Simulation summary

formula  system  method  remark  offset of the highest occupied level from that of the polar Pca2_1 phase, aligned at the anions [eV]  conduction-band offset relative to the polar Pca21 phase (anion-aligned) [eV]
ZrO2, tetragonal, S.G. P42/nmc, 3.12% of cation sites occupied by Si  σ = 0, single SQS configuration, Zr31SiO64  HSE06 on r2SCAN+rVV10 geometries  not checked against measurements  -0.12  0.08
t-phase (P42/nmc) HfO2 with Sc dopants on 6.25% of cation sites and both compensating (1.56%) and uncompensated (1.56%) vacancies on the O sublattice  σ = 0, single SQS configuration, Hf30Sc2O62  HSE06 on r2SCAN+rVV10 geometries  not checked against measurements; the tetragonal cell is distorted, and is tetragonal only on average  0.78  0.61
t-HfO2 (space group P42/nmc) with 12.5% Mo on the cation sublattice and 6.25% compensating cation vacancies per cation site  σ = 0, single SQS configuration, Hf26Mo4O64  HSE06 on r2SCAN+rVV10 geometries  not checked against measurements; the tetragonal cell is distorted, and is tetragonal only on average  -0.13  -0.18
Zn-doped antipolar orthorhombic Pbca ZrO2 with 6.25% Zn on the cation sites and 3.12% charge-compensating O vacancies on the O sites  σ = 0, single SQS configuration, Zr30Zn2O62  HSE06 on r2SCAN+rVV10 geometries  not checked against measurements  -0.05  -0.08
non-polar orthorhombic (Pbcn) HfO2 with Se on 6.25% of the anion sites  fully relaxed Hf32O60Se4 supercell  HSE06 on r2SCAN+rVV10 geometries  not checked against measurements  -0.81  -0.07
antipolar orthorhombic (Pbca) Hf0.5Zr0.5O2 with Sc on 6.25% of cation sites, compensating vacancies on 1.56% and uncompensated vacancies on 1.56% of O sites  σ = 0, single SQS configuration, Hf15Zr15Sc2O62  HSE06 on r2SCAN+rVV10 geometries  not checked against measurements  0.02  -0.03
O-deficient, Ga-doped monoclinic ZrO2 (P21/c), 6.25% of cation sites holding Ga and 1.56% of O sites empty for charge neutrality  σ = 0, single SQS configuration, Zr30Ga2O63  HSE06 on r2SCAN+rVV10 geometries  not checked against measurements  0.03  0.07
Ca-doped antipolar orthorhombic Pbca Hf0.5Zr0.5O2 with 6.25% Ca on the cation sites and 3.12% charge-compensating O vacancies on the O sites  σ = 0, single SQS configuration, Hf15Zr15Ca2O62  HSE06 on r2SCAN+rVV10 geometries  not checked against measurements  -0.12  0.09
antipolar orthorhombic ZrO2 (Pbca) with 6.25 cat.% La, 3.12 cat.% Ce and charge-compensating oxygen vacancies (1.56% of O sites)  σ = 0, single SQS configuration, Zr29La2CeO63  HSE06 on r2SCAN+rVV10 geometries  not checked against measurements  -0.07  -0.02
non-polar orthorhombic (Pbcn) ZrO2 with Sc on 12.5% of the cation sites and F on 6.25% of the anion sites  stress-free, one quasi-random Zr28Sc4O60F4 cell  HSE06 on r2SCAN+rVV10 geometries  not checked against measurements  -0.28  0.28
tetragonal (P42/nmc) Hf0.5Zr0.5O2 co-doped with 12.5 at.% Ga and 12.5 at.% Ta (cation basis)  σ = 0, single SQS configuration, Hf12Zr12Ga4Ta4O64  HSE06 on r2SCAN+rVV10 geometries  not checked against measurements  -0.14  -0.02
tetragonal (P42/nmc) Hf0.5Zr0.5O2 doped with Ge on 3.12% of the cation sites, plus uncompensated vacancies on 3.12% of the O sites  σ = 0, single SQS configuration, Zr16Hf15GeO62  HSE06 on r2SCAN+rVV10 geometries  not checked against measurements  0.83  0.36
antipolar orthorhombic Hf0.5Zr0.5O2 (Pbca) with 12.5 cat.% Al, 6.25 cat.% Si and charge-compensating oxygen vacancies (3.12% of O sites)  σ = 0, single SQS configuration, Hf13Zr13Al4Si2O62  HSE06 on r2SCAN+rVV10 geometries  not checked against measurements; the polar phase is strongly distorted  -0.09  0.50
Ga/F co-substituted tetragonal ZrO2 of space group P42/nmc, with Ga on 6.25% of cation sites and F on 3.12% of anion sites  σ = 0, single SQS configuration, Zr30Ga2O62F2  HSE06 on r2SCAN+rVV10 geometries  not checked against measurements  -0.15  0.07
(Ta, N)-codoped HfO2 in the antipolar Pbca structure (6.25% cation and 3.12% anion substitution, respectively)  σ = 0, single SQS configuration, Hf30Ta2O62N2  HSE06 on r2SCAN+rVV10 geometries  not checked against measurements  -0.12  -0.10
non-polar orthorhombic (Pbcn) HfO2 with Y on 3.12% of the cation sites, Sc on 3.12% of the cation sites and compensating vacancies on 1.56% of the O sites  stress-free, one quasi-random Hf30YScO63 cell  HSE06 on r2SCAN+rVV10 geometries  not checked against measurements  -0.36  0.02
Ca-doped m-ZrO2 (space group P21/c), 3.12 cat.% Ca, with 1.56% compensating and 1.56% uncompensated vacancies on the O sites  σ = 0, single SQS configuration, Zr31CaO62  HSE06 on r2SCAN+rVV10 geometries  not checked against measurements  -0.17  -0.12
tetragonal (P42/nmc) ZrO2 co-doped with 3.12 at.% Ca and 6.25 at.% Ta (cation basis)  σ = 0, single SQS configuration, Zr29Ta2CaO64  HSE06 on r2SCAN+rVV10 geometries  not checked against measurements  -0.13  0.16
antipolar orthorhombic ZrO2 (Pbca) with 12.5 cat.% Y, 6.25 cat.% Ti and charge-compensating oxygen vacancies (3.12% of O sites)  σ = 0, single SQS configuration, Zr26Y4Ti2O62  HSE06 on r2SCAN+rVV10 geometries  not checked against measurements; the polar phase is strongly distorted  -0.09  -0.18
tetragonal (P42/nmc) HfO2 with Lu on 6.25% of the cation sites and Ta on 6.25% of the cation sites  stress-free, one quasi-random Hf28Lu2Ta2O64 cell  HSE06 on r2SCAN+rVV10 geometries  not checked against measurements; the tetragonal cell is distorted, and is tetragonal only on average  -0.12  0.03
antipolar orthorhombic (Pbca) ZrO2 with La on 6.25% of the cation sites and compensating vacancies on 1.56% of the O sites, with the dopants filling adjacent cation planes in turn, normal to the polar phase's b axis  fully relaxed Zr30La2O63 supercell  HSE06 on r2SCAN+rVV10 geometries  not checked against measurements  -0.04  0.16
m-phase Hf0.5Zr0.5O2 (P21/c) containing yttrium at 3.12% and tantalum at 3.12% of all cations  σ = 0, single SQS configuration, Hf15Zr15YTaO64  HSE06 on r2SCAN+rVV10 geometries  not checked against measurements  0.01  -0.11
Hf0.5Zr0.5O2 in the monoclinic P21/c phase with cation-site fractions of 6.25% Y and 6.25% Sc and a compensating O-site vacancy fraction of 3.12%  σ = 0, single SQS configuration, Hf14Zr14Y2Sc2O62  HSE06 on r2SCAN+rVV10 geometries  not checked against measurements; the polar phase is strongly distorted  -0.03  -0.28
tetragonal (P42/nmc) Hf0.5Zr0.5O2 co-doped with 6.25 at.% In and 6.25 at.% Ta (cation basis)  σ = 0, single SQS configuration, Hf14Zr14In2Ta2O64  HSE06 on r2SCAN+rVV10 geometries  not checked against measurements  -0.13  -0.03